## Cr₃Ge (space group Pm-3n, no. 223), chromium vacancy migration, path: the easiest that leads in all three directions
r2SCAN on a learned potential's paths results
migration energy for three-dimensional diffusion: 2.03 eV